DFT results

We ran PBEsol on HSE06 geometries on V_O in hafnium(IV) oxide [Pca2₁] (charge +1, spin 1/2, on the O site with 3 Hf at a mean 2.10 Å, about C1 symmetry, nucleus: Hf with 7 O at 2.04 to 2.26 Å, 6.47 Å from the atom with the most spin) (remark: hardly checked against measurements for such a metal; the electron may be partly the host's own; the orbital term is left out, and may be large; the isotropic part lacks core polarization) and found that its ¹⁷⁷Hf Fermi contact hyperfine interaction is 18.4 MHz and its ¹⁷⁷Hf anisotropic hyperfine parameter b (A∥ = a + 2b) is 0.52 MHz.